Computed values

TiN (100), bare, Mo(CO)6 adsorbed on a full inhibitor layer of isopropanol (bound by iPrOH → C3H7O* + ½ H2; 5.0 per nm²), 1.78 nm² cell / r²SCAN+rVV10 (remark: its electronic state is in doubt) / shortest distance from the molecule's O to an inhibitor's H: 2.62 Å / height of the precursor's Mo above the undisturbed layer's top heavy atom: 3.8 Å / net Bader charge of the adsorbed molecule: -0.05 e